Computed values

Crystal; Space group; Case; Functional; Remark; Result
tetragonal ZnBeSe2; P-4m2, #115; S_Se, 1 in every 16 substituted; HSE06; doubtful: it includes the strain energy of another functional's geometry; ΔE_sub -0.23 eV
Ca5Al4; C2/m; neutral Al vacancy (next to 2 Al), 36-atom cell, Al-rich; LDA; doubtful: it includes the strain energy of another functional's geometry; formation energy 1.04 eV